Simulation summary

HSE06 hybrid DFT run on orthorhombic Na4TiSe4 in Pnma finished: computed band-gap energy = 3.13 eV
r2SCAN meta-GGA run on BaSnS3 in Pnma (remark: without LO-TO splitting) finished: highest optical phonon frequency at Γ = 331 cm⁻¹
r2SCAN meta-GGA run on rhombohedral NaLiCa2Cl6 in R3 finished: E_f = -2.46 eV/atom
r²SCAN, of the electrons alone, at long wavelengths run on PbHfCl6 in P-31c finished: optical birefringence = 0.050, real part of the refractive index = 1.964
r²SCAN, from the optical spectrum run on rhombohedral Mg3Ag12Cd3Al2 in R3 finished: Drude plasma energy ħω_p = 4.31 eV
HSE06 hybrid DFT run on orthorhombic BaYCuTe3 in Cmcm finished: computed smallest valence-to-conduction band separation at the same k-point = 1.52 eV, mass density = 5.91 g cm⁻³, decomposition energy ΔE_d (compound minus competing phases) = -39 meV atom⁻¹
r2SCAN meta-GGA run on beta-BaCu4S3 finished: mass density = 5.59 g cm⁻³, decomposition energy ΔE_d (compound minus competing phases) = 14 meV atom⁻¹, cohesion energy = 4.09 eV/atom
DFT (PBEsol) run on orthorhombic SrCaTl in Pnma finished: mean atomic volume = 34.6 Å^3/atom
r2SCAN meta-GGA run on trigonal Ba6Ge in P-31m finished: net magnetic moment μ = 0.25 Bohr magnetons per atom
PBEsol with the coupling to phonons run on cubic BaPdP in P2_13 finished: γ = 2.57 mJ/(mol K²)
HSE06 hybrid DFT run on monoclinic ZnGeSiO5 in C2/c finished: mean atomic volume = 10.7 Å^3/atom
Boltzmann equation in PET-MAD, on a structure that the potential relaxed and DFT didn't run on CaMg2As2 in P-3m1, temperature: 300, grain: 50 finished: average lattice thermal conductivity at 300 K from the Boltzmann transport equation with a machine-learned potential = 6.60 W/m-K, lattice contribution to the thermal conductivity at 300 K, maximum over all directions (Boltzmann transport, machine-learnt potential) = 7.17 W/m-K, phonon thermal conductivity κ_ph in the direction where it is lowest, from the Boltzmann equation with an ML potential at 300 K = 5.46 W/m-K, ratio of maximum to minimum directional lattice thermal conductivity at 300 K from the Boltzmann transport equation with a machine learning interatomic potential = 1.31, MLIP-BTE average κ_lat at 300 K with no isotope scattering = 6.70 W/m-K, mode-averaged relative phonon linewidth ⟨Γ/ω⟩ (MLFF + BTE, 300 K) = 1.1 %